Simulation summary

Q: What does MACE-MPA-0 (machine-learned potential) give for magnesium zinc oxide (MgZnO2) (Cm)?
A: The energy measured from that of the Cm ordering with an unlike-pair fraction of 56% is 1.257 meV per atom.